{"compound": "ZrMnSn2", "space_group": "Pmm2", "system": "no spin", "method": "PBEsol", "remark": "doubtful", "total energy relative to the ferromagnetically initialized calculation [meV per Mn atom]": 501.9}
{"compound": "BaSrMn2O6", "space_group": "P-6m2", "system": "no spin", "method": "MS2", "remark": "doubtful: it includes the strain energy of another functional's geometry", "total energy relative to the ferromagnetically initialized calculation [meV per Mn atom]": 1357}
{"compound": "Na6MnTe4", "space_group": "P63mc", "system": "collinear AFM, moments changing sign from one (0001) plane to the next", "method": "RPBE", "remark": "doubtful: it includes the strain energy of another functional's geometry", "total energy relative to the ferromagnetically initialized calculation [meV per Mn atom]": 0.58}
{"compound": "LaMnSi", "space_group": "P4/nmm", "system": "spin-unpolarized", "method": "LDA", "remark": "doubtful: it includes the strain energy of another functional's geometry", "total energy relative to the ferromagnetically initialized calculation [meV per Mn atom]": -54.26}